Computed values

* La4AuGe3 (Pmm2): r²SCAN magnetisation μ0M 0.029 T, spin polarization of the density of states at the Fermi level 3 %
* Ce₂AtBr₅ (Pm): r2SCAN+U magnetisation μ0M 0.083 T